r2SCAN+rVV10 with HSE06 band edges gives P63/mmc Ti(10-10) on Fm-3m MgO(100) (remark: this method failed a lab check: a barrier's change between two metals on one substrate) an n-SBH of 2.21 eV and a p-SBH of 4.49 eV.

r2SCAN+rVV10 with HSE06 band edges predicts that orthorhombic LaAsTe (100) deposited on rhombohedral InSe (0001) has a VBO (LaAsTe − InSe) of 1.26 eV and a CBO (LaAsTe − InSe) of 0.589 eV.

r2SCAN+rVV10 gives orthorhombic MoO3 (100)/cubic CdTe (110) an interface separation energy of 0.173 J/m², a shortest interatomic distance across the interface of 2.99 Å and a dipole potential step across the interface of 0.870 eV.

r2SCAN+rVV10 with HSE06 band edges predicts that a film of tetragonal CrO2 (101) on tetragonal Ga2Te5 (121) (remark: this method failed a lab check: a barrier's change between two metals on one substrate) has an n-SBH of 1.26 eV and a p-SBH of 0.238 eV.

r2SCAN with HSE06 band edges predicts that a HfSi2 contact to Ge (111) has an n-SBH of 0.544 eV and a p-SBH of 0.108 eV.

r2SCAN+rVV10 with HSE06 band edges gives cubic CsHgF3 (110) deposited on cubic GaAs (110) a VBO (CsHgF3 − GaAs) of -2.37 eV and a CBO (CsHgF3 − GaAs) of -1.35 eV.

DFT-HSE06 predicts that hexagonal InAlSe3 in P61 has a calculated min. direct gap of 2.72 eV and a calculated band gap including spin-orbit coupling of 2.58 eV.

r2SCAN+rVV10 gives trigonal PtSe2 (0001)/hexagonal AgCoO2 (0001) (remark: this method failed a lab check: work of separation) an interface separation energy of 1.09 J/m².

r2SCAN+rVV10 with HSE06 band edges predicts that tetragonal LaOBr (001) deposited on B1 MgO (100) has a VBO (LaOBr − MgO) of -1.59 eV and a CBO (LaOBr − MgO) of -3.26 eV.

r2SCAN+rVV10 with HSE06 band edges predicts that TiO2 (112) (I41/amd) deposited on cubic GaP (110), coincidence cell 2 has a VBO (TiO2 − GaP) of -3.01 eV and a CBO (TiO2 − GaP) of -1.63 eV.

r2SCAN+rVV10 gives Bi (0001) bonded to scheelite-structured PbWO4 (001) (remark: this method failed a lab check: a work of adhesion's change between two substrates) a work of interfacial separation per unit area of 0.320 J/m² and an effective work of adhesion min(W_sep, 2γ_metal) of 0.322 J/m².

r2SCAN+rVV10 gives bct In (110)/orthorhombic Pd3B (110) an interface separation energy of 2.88 J/m², a shortest interatomic distance across the interface of 2.53 Å and a Φ(In) − Φ(Pd3B) of -0.594 eV.

DFT-r2SCAN predicts that orthorhombic MnFeGa in Pnma has a K0 of 126 GPa.

DFT-r2SCAN gives Rh2Si in Pnma a G of 81 GPa and a Young's modulus of 218 GPa.

r2SCAN+rVV10 gives P4/nmm ZrS(001) on P-3m1 Ge2As2Te5(0001) a shortest interatomic distance across the interface of 3.20 Å and a dipole potential step across the interface of -0.891 eV.

r2SCAN+rVV10 gives tetragonal HgCdTe2 (001) [zincblende (100)]/hexagonal CrSi2 (10-10) a shortest interatomic distance across the interface of 2.66 Å.

r2SCAN+rVV10 gives 1L-phosphorene/1L-GaS a binding energy between the layers of 15.2 meV/Å², a d_interlayer of 3.47 Å and an interlayer dipole step of 0.0616 eV.

r2SCAN+rVV10 gives rhombohedral NaLuS2 (10-14)/monoclinic Bi2Se3O10 (100) an interface separation energy of 0.746 J/m², a shortest interatomic distance across the interface of 2.22 Å and a dipole potential step across the interface of -1.38 eV.

r2SCAN+rVV10 predicts that rhombohedral BaTiO3 (11-20)/cubic La2O3 (110) has an interface separation energy of 1.91 J/m², a shortest interatomic distance across the interface of 1.90 Å and a dipole potential step across the interface of 1.68 eV.

r2SCAN+rVV10 with HSE06 band edges predicts that In2Se3-tet on BiI3 has a CBO (In2Se3-tet − BiI3) of 0.648 eV.

r2SCAN+rVV10 with HSE06 band edges gives a film of orthorhombic PtSi (101) on zircon-type HfSiO4 (101) (remark: this method failed a lab check: a barrier's change between two metals on one substrate) an n-SBH of 4.33 eV and a p-SBH of 2.96 eV.

r2SCAN+rVV10 predicts that cubic HfN (100)/orthorhombic RuGa2 (010) has a shortest interatomic distance across the interface of 2.12 Å and a dipole potential step across the interface of -2.71 eV.

r2SCAN+rVV10 predicts that high-temperature BaSiO3 (001)/rhombohedral NaInS2 (10-11) has an interface separation energy of 0.518 J/m², a shortest interatomic distance across the interface of 2.12 Å and a dipole potential step across the interface of -0.251 eV.

r2SCAN+rVV10 with HSE06 band edges predicts that R-3m NaLuS2(0001) on Fm-3m CaS(100), fit 2 has a VBO (NaLuS2 − CaS) of 0.846 eV and a CBO (NaLuS2 − CaS) of 0.698 eV.

r2SCAN+rVV10 gives P42/mnm ZnF2(110) on I41/amd ZrSiO4(100) an interface separation energy of 0.828 J/m², a shortest interatomic distance across the interface of 2.09 Å and a dipole potential step across the interface of 1.26 eV.

r2SCAN+rVV10 gives tetragonal SrHBr (001)/hexagonal MoSe2 (0001) an interface separation energy of 0.232 J/m², a shortest interatomic distance across the interface of 3.64 Å and a dipole potential step across the interface of -0.0160 eV.

HSE06 + SOC gives GaAs/In0.5625Al0.4375As on In0.4375Al0.5625As(001) a CBO (In0.5625Al0.4375As − GaAs) of 0.179 eV, a VBO (GaAs − In0.5625Al0.4375As) of 0.346 eV, a calculated band gap Eg of GaAs of 0.782 eV and a calculated band gap Eg of In0.5625Al0.4375As of 1.31 eV.

r2SCAN+rVV10 with HSE06 band edges predicts that orthorhombic SrZrO3 (010) deposited on antiferroelectric PbZrO3 (001) has a VBO (SrZrO3 − PbZrO3) of -0.917 eV and a CBO (SrZrO3 − PbZrO3) of 0.852 eV.

r2SCAN+rVV10 predicts that orthorhombic RuB2 (001)/tetragonal ScVO4 (101) has a shortest interatomic distance across the interface of 2.12 Å and a dipole potential step across the interface of 0.0708 eV.

r2SCAN+rVV10 gives monoclinic Ba3Sn2P4 in P21/c a calculated band-gap energy of 0.97 eV.

HSE06 + SOC predicts that the junction between GaAs1−xPx (x = 0.625) and GaAs1−xSbx (x = 0.1875), strained to GaAs (110) has a CBO (GaAs0.8125Sb0.1875 − GaAs0.375P0.625) of -0.137 eV, a VBO (GaAs0.375P0.625 − GaAs0.8125Sb0.1875) of -0.512 eV, a calculated band gap Eg of GaAs0.375P0.625 of 1.69 eV and a calculated band gap Eg of GaAs0.8125Sb0.1875 of 1.04 eV.

r2SCAN+rVV10 predicts that TaN (10-11) (P-62m)/tetragonal BaO2 (001) has a shortest interatomic distance across the interface of 1.94 Å and a dipole potential step across the interface of -0.465 eV.